Q: What does HSE06 on r2SCAN geometries give for an O atom (bonded to 1 In and 2 Ga at 1.86 to 2.21 Å) in amorphous InGaZnO4 (defect-free, quenched sample 1) (remark: such values missed their lab check; a learned potential made the glass)?
A: The C_Q (e²qQ/h) of ¹⁷O is 5.03 MHz.